{"compound": "1T-TiSe2", "space_group": "P-3m1", "system": "at 4 GPa, started as P-3c1", "method": "LDA", "remark": "doubtful: it includes the strain energy of another functional's geometry", "ΔH relative to R-3m [meV per atom]": -83.83}